Calculated properties

Compound; Symmetry; Case; Functional; Surface energy [J/m²]
orthorhombic CaAgF₃(001); Pnma; terminated by 2 F over F; r2SCAN meta-GGA; 0.56
double perovskite Ba₂MnMoO₆(111); Fm3̄m; terminated by half a layer of Mn over BaO₃; r2SCAN+U; 1.02
monoclinic Rb₂Mn₃O₄(201̄); C2/c; terminated by O over MnO; r2SCAN+U; 0.63
CaCu5-type SrCu₅(101̄1); -; terminated by half a layer of Cu over Cu and SrCu₂; r2SCAN meta-GGA; 1.23
hexagonal SrPd₃Al₂(101̄0); P6/mmm; terminated by half a layer of SrPd over Al; r2SCAN meta-GGA; 1.36
tetragonal tristrontium aluminate (Sr₃Al₂O₆); I4/mmm; (101) slab, terminated by AlO over O; r2SCAN meta-GGA; 1.04
monoclinic K₂(OH)Br(012); P2₁/m; terminated by H (out of KHBr) over O, K, KBr (out of KHBr) and KHBr; r2SCAN meta-GGA; 0.27
trigonal BiFeIrO₆(0001); P3̄1c; terminated by half a layer of Fe over 3 O; r2SCAN meta-GGA; 0.39